Simulation summary

Within DFT (PBE), Al substituting for Zn in Mg3ZnO4 (P4/mmm) (1 in 4) is found to have a lattice constant a of 3.034 Å, a lattice constant c of 8.528 Å, a mean distance from the doped site to its 6 nearest neighbours of 1.975 Å and a change in volume per atom of 0.703 %.

Within r2SCAN+D3(BJ), TiPtSe2Te2 (Pm) is found to have a lattice constant a of 6.219 Å, a lattice constant b of 3.743 Å, a lattice constant c of 6.256 Å, a density of 7.483 g/cm³, a mean distance to the nearest neighbour of 2.572 Å and a β of the conventional cell of 90.02 °.

Within r2SCAN+rVV10, a sheet of Bi2BrI5 (Cm) (4 layers) (remark: doubtful) is found to have an ionization energy of 6.78 eV.

pyrite-type copper diselenide was studied in DFT (PBEsol), where its lattice constant a equals 6.055 Å. Experiment gives it a = 6.116 Å (krutaite).

A (11-20) surface slab of Al4C2Si (about 7 Å thick (on the ordered crystal's own axes)) was studied in DFT (r2SCAN), where its electron affinity equals 3.73 eV.

In substituting for Sn in WSnSe4 (P-6m2) (1 in 4) was studied in PBE+D3(BJ), where its substitution energy equals -0.18 eV.

Within PBE+D3, a freestanding sheet of monoclinic BiSbTe3 (C2/m, no. 12) (2 layers) is found to have a cleavage energy of 0.43 J/m2.

A neutral Si-site vacancy (VSi) in 2H-silicon carbide (P63mc, no. 186) (48-atom cell) was studied in DFT (PBEsol), where its mean outward shift of the defect site's first shell of neighbours equals 0.154 Å and its largest shift of a host atom equals 0.166 Å.

Within DFT-LDA, the (11-20) surface of HgZnSSe (R3m) (4.1 Å film) is found to have an electron affinity of 3.70 eV.

The (110) facet of tetragonal cadmium (I4/mmm, no. 139) (13.6 Å film) was studied in DFT (PBEsol), where its surface energy equals 0.36 J/m2. Measurements on Cd (phase not stated) find a mean surface energy of 0.67 J/m² (573 K).

Within PET-OMat-S (machine-learned potential), the (11-20) facet of rhombohedral AlBNSb (R3m, no. 160) (8.5 Å film) is found to have a surface energy of 0.36 J/m2.

Within DFT (r2SCAN), substitutional S on the N site (SN) (site 4 of 4) in monoclinic In3Al2GaN6 (indium aluminum gallium nitride) (Cm, no. 8) (1 in 24) (remark: doubtful: it includes the strain energy of another functional's geometry) is found to have a substitution energy of 1.53 eV.